DFT results

formula & symmetry & case & functional & remark & energy per atom referenced to the P-3m1-ordered phase with 0% unlike pairs [meV/atom] \\
\hline
hexagonal CGaTaZr & P-6m2 & - & GGA-PBEsol & doubtful & 7.921 \\
hexagonal AlCNbTi & P6_3mc & - & WC & doubtful: it includes the strain energy of another functional's geometry & -20.46 \\
Ga2TeS & P-6m2 & P3m1 order with 0% unlike pairs & HSE06+D3 & - & -0.421 \\